Calculated properties

## Cs3PrSb2O6 (P-3m1)
DFT-HSE06 results
remark: 4f levels left out
calculated bandgap energy: 4.0 eV

## Tl2BaTe2 (R-3m)
DFT-HSE06 results
calculated bandgap energy: 1.8 eV

## IrCuGe24Si32P6 (P1)
DFT-r2SCAN results
calculated bandgap energy: 0.0 eV

## BiCd2O2(AsO4) (Cmc21)
DD-r2SCANH with spin-orbit coupling results
calculated bandgap energy: 4.7 eV

## Mg17Al11Si (Cm)
DFT-r2SCAN results
calculated bandgap energy: 0.0 eV

## AgHg2InSe4 (I-4)
DFT-HSE06 results
calculated bandgap energy: 0.4 eV

## ordered Mg0.25Hg0.25Zn0.5Se (I-42m)
HSE06+D3 results
calculated bandgap energy: 2.1 eV

## La3SbO7 (Cmcm)
DFT-HSE06 results
calculated bandgap energy: 4.7 eV

## Ca16Bi31ScO64 (Cm)
DFT-HSE06 results
calculated bandgap energy: 2.9 eV

## VFe4Co (P4/mmm)
DFT-r2SCAN results
calculated bandgap energy: 0.0 eV

## rhombohedral MoS2
DFT-HSE06 results
calculated bandgap energy: 1.4 eV

## NdH2Cl (R-3m)
DFT-HSE06 results
remark: 4f levels left out
calculated bandgap energy: 2.6 eV

## Ba2Sr6Ni (Fm-3m)
r2SCAN+rVV10 results
calculated bandgap energy: 0.0 eV

## Mg3Nb6O11 (P-3m1)
DFT-HSE06 results
calculated bandgap energy: 1.2 eV

## CuHg2BSe4 (I-42m)
DFT-HSE06 results
calculated bandgap energy: 0.8 eV

## LaPr3Ga4O12 (Pm)
DFT-HSE06 results
remark: 4f levels left out
calculated bandgap energy: 5.5 eV

## PrNi2Pt3 (P6/mmm)
DFT-r2SCAN results
remark: 4f levels left out
calculated bandgap energy: 0.0 eV

## LaVN3 (P1)
DFT-HSE06 results
calculated bandgap energy: 1.6 eV

## Bi4O3(BO3)2 (P21/c)
DD-RSH-CAM with spin-orbit coupling results
calculated bandgap energy: 4.3 eV
observed: band gap = 3.02 eV

## AsS2 (C2/m)
DFT-r2SCAN results
calculated bandgap energy: 1.2 eV

## KAgTe (Pnma)
DFT-HSE06 results
calculated bandgap energy: 1.4 eV

## AgCdGaTe3 (C2221)
r2SCAN+rVV10 results
calculated bandgap energy: 0.8 eV

## Co7Ge8WTe8 (P1)
DFT-r2SCAN results
calculated bandgap energy: 0.0 eV

## ZnInON (Pca21)
DFT-HSE06 results
calculated bandgap energy: 1.3 eV